Computed values

Mg₂Cd₂OF₆ (211) surface in Fd-3m, no. 227 / r2SCAN+rVV10 / surface energy σ 1.29 J/m2
Lu₃Ru₄Ge₁₃ (211) surface in Pm-3n, no. 223 / DFT-PBEsol / surface energy σ 1.41 J/m2
Nb₆Ni₁₆Ge₃As₄ (11-20) surface in R-3m, no. 166, spin-unpolarized / DFT-r2SCAN / surface energy σ 1.92 J/m2
SrLa₃Cr₂Ru₂O₁₂ (112) surface in P1, no. 1 / DFT-r2SCAN / surface energy σ 1.41 J/m2
V₃GaC (001) surface in Cmcm, no. 63 / DFT-r2SCAN / surface energy σ 2.54 J/m2
Heusler Pd₂TiIn (110) surface / DFT-r2SCAN / surface energy σ 1.41 J/m2
ZrSn₂ (101) surface in Fddd, no. 70 / DFT-r2SCAN / surface energy σ 1.16 J/m2
Tm₃GaO₆ (221) surface in Cmc2₁, no. 36 / DFT-r2SCAN (remark: may be polar) / surface energy σ 1.36 J/m2
Hf₃Re₃N (311) surface in Fd-3m, no. 227 / DFT-r2SCAN / surface energy σ 2.96 J/m2
Mn3Fe9Sn8 in R-3m, (0001) surface / DFT-r2SCAN / surface energy σ 0.91 J/m2
silver aluminum sulfide (101) surface in P-4m2, no. 115 / r2SCAN+rVV10 / surface energy σ 0.73 J/m2
Sc₆PtCu₂₆Al₃ (103) surface in P-4m2, no. 115 / DFT-r2SCAN / surface energy σ 1.70 J/m2
zinc oxide (100) surface in Cmmm, no. 65 / DFT-r2SCAN / surface energy σ 0.60 J/m2
Mg₃Ta₂Mo₂Si₂N₁₀ (0001) surface in P-3m1, no. 164 / DFT-r2SCAN / surface energy σ 0.06 J/m2
Er2RhSi3 in C2221, (100) surface / r2SCAN+rVV10 / surface energy σ 1.56 J/m2
HgSbP (01-13) surface in P3m1, no. 156 / r2SCAN+rVV10 (remark: perhaps lowered by a distortion) / surface energy σ 0.40 J/m2
Ti₅O₇ (20-3) surface in C2/m, no. 12 / DFT-r2SCAN / surface energy σ 1.00 J/m2
Cs₄Cu₂Mg₂Ga₂Se₅S₃ (010) surface in C2, no. 5 / DFT-r2SCAN / surface energy σ 0.25 J/m2
Ag₂MgSiSe₄ (101) surface in I-42m, no. 121 / r2SCAN+rVV10 (remark: perhaps lowered by a distortion) / surface energy σ 0.47 J/m2
HgGa₂O₄ (100) surface in Fd-3m, no. 227 / DFT-r2SCAN (remark: may be polar) / surface energy σ 1.18 J/m2
AgAuSc2O4 in P2/c, (001) surface / r2SCAN+rVV10 / surface energy σ 1.02 J/m2
Co₃Si (10-10) surface in P6₃/mmc, no. 194 / DFT-r2SCAN / surface energy σ 1.77 J/m2
Li₄TeO₅ (21-1) surface in P-1, no. 2 / DFT-r2SCAN / surface energy σ 0.88 J/m2
Na₂GaAlO₄ (101) surface in I-4, no. 82 / DFT-r2SCAN / surface energy σ 1.30 J/m2